MgBe2P2 (P-3m1, No. 164); hybrid DFT (HSE06); calculated lowest direct bandgap 3.51 eV
Rb2NaPdF6 (I4/mmm, No. 139); DFT (r2SCAN); calculated lowest direct bandgap 0.98 eV
Li5CoO4 (C2, No. 5); DFT (r2SCAN); calculated lowest direct bandgap 0.81 eV
KUOF5 (I4mm, No. 107); hybrid DFT (HSE06); calculated lowest direct bandgap 4.78 eV
LiAu2Cl3 (C2221, No. 20); hybrid DFT (HSE06); calculated lowest direct bandgap 3.35 eV; density 5.14 g/cm3
BaLa2F8 (C2/m, No. 12); hybrid DFT (HSE06); calculated lowest direct bandgap 9.13 eV; density 5.29 g/cm3; energy relative to competing phases 25 meV/atom
Na3FeSnS5 (C222, No. 21); DFT (r2SCAN); calculated lowest direct bandgap 1.07 eV
Mg2HfSe4 (Imma); DFT (r2SCAN); calculated lowest direct bandgap 1.29 eV
ullmannite-type BiIrSe; hybrid DFT (HSE06); calculated lowest direct bandgap 1.62 eV
LiYSe2 (R-3m, No. 166); hybrid DFT (HSE06); calculated lowest direct bandgap 3.65 eV
vacancy-ordered double perovskite dicesium tin hexaiodide; hybrid DFT (HSE06); calculated lowest direct bandgap 0.77 eV
Al3BN4 (Pm); hybrid DFT (HSE06); calculated lowest direct bandgap 5.66 eV
CeMgN2 (R-3m, No. 166); hybrid DFT (HSE06); calculated lowest direct bandgap 2.68 eV
Ho2O3 (C2/m); DFT (PBE) (remark: 4f levels left out); calculated lowest direct bandgap 4.20 eV [observed: Ho2O3 (Ia-3): band gap 5.3 eV]
CsRa2Br5 (I4/mcm, No. 140); hybrid DFT (HSE06); calculated lowest direct bandgap 5.43 eV
SrTiGeO5 (C2/c); DFT (PBE); calculated lowest direct bandgap 2.84 eV